DFT results

[r2SCAN+rVV10] hydroxylated hexagonal La2O3(0001), with 10.0 OH per nm², C atom (in C6H18N3Ti; bonded to 3 H and N; one of 6 alike) of the adsorbed product of the step O-H* + Ti(NMe2)4 → O-Ti(NMe2)3* + HNMe2, coverage 0.83 per nm² (remark: one of several forms of this termination; the surface is metastable, as it has a lower form; the product may have lower forms): smallest bond length d(C–H) = 1.09 Å, longest C–H bond = 1.11 Å, r(C-N) = 1.45 Å, vertical offset Δz from the highest non-H atom of the pre-adsorption surface = 2.5 Å
[HSE06] β-Ga2O3 (space group C2/m), Fe on Ga's site next to Si on Ga's site, charge +1, spin 5/2, on the Ga site with 4 O at a mean 1.84 Å and the Ga site with 6 O at a mean 2.00 Å, about Cs symmetry, nucleus: O with 3 Ga at 1.87 to 2.09 Å and 1 Fe at 2.12 Å, 2.12 Å from the atom with the most spin, mean of 2 alike: site-projected net spin of p character (PAW sphere) = 0.056 electrons
[ωB97X-D3(BJ)] gaseous Hf(OMe)4(PMe3)⁺, doublet, cation of: tetramethoxo(trimethylphosphine)hafnium: zero-point energy = 7.654 eV
[r²SCAN] amorphous In-Zn-O with In:Zn = 1:2, In atom (with a share of the trapped electrons; neighbours O at 2.16, 2.18, 2.27 and 2.38 Å; nearest metal Zn at 2.67 Å; 1.72 Å from the defect) at an O vacancy with one H 2.6 Å away (charge -1; as H on metal; the missing O was bonded to 2 In and 1 Zn; the metals nearest to the vacant site are Zn at 1.7 Å, In at 1.7 Å, In at 1.9 Å, In at 3.2 Å and Zn at 3.7 Å) (remark: such values missed their lab check, which had only other elements; a learned potential made the glass; metals trap two of the electrons, and in HSE06 such forms are almost never as stable as charge +1): C_Q(¹¹⁵In) = -211 MHz, electric-field-gradient (EFG) asymmetry η = 0.17